Q: What does rev-vdW-DF2 give for the band of the twist of BH2 bonded to two Ge (mixed with the wag of H bonded to B and Ge; one mode per cell) at the reacting site after the step B2H6(g) → BH3* + BH3(g) (at two bonded surface atoms (bare Ge and bare Ge)) on H-terminated Si(110) (apart from the reaction site) (simulation cell of 1.3 nm²) (remark: not checked against measurements; the product may have lower forms)?
A: The infrared band strength per cell for out-of-plane polarisation is 1.6 km/mol.

Q: What does rev-vdW-DF2 give for the band of the wag of NH2 bonded to Hf (2 modes per cell) at the reacting site before the step N-H* + N-Hf(NH2)3* → (N)2Hf(NH2)2* + NH3 (earlier: HfCl4 binds at N-H and loses Cl as HCl, then NH3 replaces the grafted group's Cl with NH2, releasing HCl (three times)) on β-Si3N4(0001) surface terminated with 6.0 NH2 and 6.0 NH per nm² (simulation cell of 1.5 nm²) (remark: not checked against measurements; less sure, as it couples to atoms that were held)?
A: The infrared band strength per cell for out-of-plane polarisation is 9.4 km/mol.

Q: What does PBEsol give for the band of the antisymmetric deformation of CH3 bonded to Si (6 modes per cell) at the reacting site before the step O-SiMe3* + [AlMe2(OiPr)]2 → O-Al2Me3(OiPr)2* + SiMe4 (earlier: SiMe3(NMe2) binds at O-H and loses NMe2 as HNMe2) on OH-terminated α-cristobalite SiO2(101) with 4.9 single Si-OH groups per nm² (simulation cell of 1.6 nm²) (remark: not checked against measurements; rough, from few k-points)?
A: The in-plane IR intensity per cell (x + y) is 6.7 km/mol.

Q: What does r²SCAN+rVV10 give for the band of the bend of OH bonded to two Hf (the higher in wavenumber of 2 such; 3 modes per cell) at the reacting site before the step N-H* + MoO2Cl2 → N-MoO2Cl* + HCl on aminated monoclinic HfO2(001) with 3.8 bridging NH2 and 3.8 bridging OH per nm² (simulation cell of 1.1 nm²) (remark: not checked against measurements)?
A: The infrared band strength per cell for out-of-plane polarisation is 1.1 km/mol.

Task: estimate the PBEsol result for the band of the skeletal bend at Ru bonded to C and 9 Ru (mixed with the skeletal bend at CH2 bonded to C and three Ru; antisymmetric Ru-C stretch of CH2 bonded to C and three Ru; one mode per cell) at the reacting site before the step Et* → CH2=CH2* + H* (earlier: Et is adsorbed alone) on Ru(0001) (clean) (simulation cell of 1.0 nm²) (remark: not checked against measurements).
Answer: infrared band strength per cell for out-of-plane polarisation 0.0 km/mol

Q: What does r²SCAN+rVV10 give for the band of the rock of CH3 bonded to N (mixed with the antisymmetric N-C stretch of CH3 bonded to N; the 3rd highest in wavenumber of 4 such; 6 modes per cell) at the reacting site after the step C-H* + Hf(NMe2)4 → C-Hf(NMe2)3* + HNMe2 on H-passivated diamond(111) with a single H on each top-layer C (simulation cell of 0.9 nm²) (remark: not checked against measurements; the product may have lower forms)?
A: The infrared band strength per cell for out-of-plane polarisation is 1.3 km/mol.

Task: estimate the rev-vdW-DF2 result for the band of the rock of CH3 bonded to C (mixed with the C-C stretch of CH3 bonded to C; the 3rd highest in wavenumber of 3 such; 2 modes per cell) at the reacting site after the step AlMe2(OiPr) → AlMe(OiPr)* + Me* on bare Mo(110) (1.1 nm² cell) (remark: not checked against measurements; the product may have lower forms).
Answer: infrared band strength per cell for out-of-plane polarisation 5.5 km/mol

Task: estimate the PBEsol result for the band of the antisymmetric C-H stretch of CH3 bonded to Al (2 modes per cell) at the reacting site after the step AlMe2* → AlMe* + Me* (earlier: AlMe3 monomer dissociates at its bond to Me) on bare amorphous InGaZnO4 (1.2 nm² cell) (remark: not checked against measurements; one small patch, and a learned potential made the glass; the product may have lower forms; rough, from few k-points).
Answer: in-plane IR intensity per cell (x + y) 11 km/mol